Calculated properties

formula; case; theory; mean distance from S to 3 Si neighbours (for the defect's S) [Å]; net spin moment [μB]
4H-silicon carbide; sulfur at the carbon position, 4H polytype, charge state 0, point group Cs; DFT-r2SCAN; 2.168; 0